Crystal; Symmetry; Functional; Result
F7 H1 Rb2 Ti1; #11; r²SCAN; "2p orbital population per F atom (occupied states) 5.6; centre of gravity of the occupied F 2p states with respect to the top of the valence band -1.15 eV"
Ca3 Hf1 Rh4; #123; r²SCAN; average volume per atom 19 A^3/atom
Cr1 Ga5 Hf1; #123; r²SCAN; density of electronic states at ε_F 0.31 per eV per atom
Mo2 Ni1 P4 V1; #164; r²SCAN; "logarithmic volume derivative of the magnetic moment 9.84; bulk modulus B 170 GPa"
K1 O6 U2; #216; HSE06; computed direct band gap 3.05 eV
Ba1 In2 Te4; #125; r2SCAN+rVV10; bulk modulus B 24 GPa
Ge1 K2 O9 Si3; #176; r²SCAN; "average Bader volume of K 19.1 Å³; average Bader volume of Ge 5.8 Å³; average Bader volume of Si 2.8 Å³; average Bader volume of O 15.2 Å³"
Au1 Ti6 Zn5; #65; r²SCAN; "Ti 3d partial density of states at the Fermi level per eV per Ti atom 0.78; Au 5d partial density of states at the Fermi level per eV per Au atom 0.11; Zn 3d partial density of states at the Fermi level per eV per Zn atom 0.014"